Simulation summary

According to r2SCAN+U, Li5Ni3Co2O10 (P-1) has an electron DOS effective mass of 6.4 m_e, a conduction-band effective DOS at 300 K of 4.1e+20 cm^-3, a CB1–CB2 separation within the CBM spin channel of 0.65 eV, an effective mass (holes) of 6.5 m_e, a density of states effective mass of holes of 11 m_e and a VB effective density of states at 300 K of 9.5e+20 cm^-3.